Computed values

Q: What does r2SCAN on HSE06 geometries give for the Na-Ti pair (Na_Mg–Ti_Mg) in periclase (magnesia) (charge 0, spin 1/2, about Cs symmetry, nucleus: Mg with 6 O at 2.08 to 2.13 Å, 2.98 Å from the atom with the most spin, mean of 2 alike) (remark: the isotropic part lacks core polarization)?
A: The isotropic ²⁵Mg hyperfine coupling a is -0.52 MHz and the axial ²⁵Mg hyperfine coupling b (A∥ = a + 2b) is -0.15 MHz.